- substitutional Ru on Rh sites at the RhAl(110)/O-terminated α-quartz SiO$_2$(0001) coincidence interface, substitutional on Rh (3.2 Å from the interface plane, one solute per 1.25 nm²), 10:6 commensurate cells, misorientation 0°, SiO$_2$ strains 0.9% and -1.1%: r2SCAN meta-GGA (remark: not checked against measurements; an idealized interface, with no sites tried inside the SiO2; the partner has distorted) segregation energy from a substitutional site in bulk RhAl (negative if bound) 0.51 eV